PBE gives Sn3PbS4 [Pm-3m] (remark: doubtful: the cell and its end members may not have kept one structure) an alloy formation enthalpy from the Fm-3m parent compounds PbS and SnS of 5.756 meV atom⁻¹.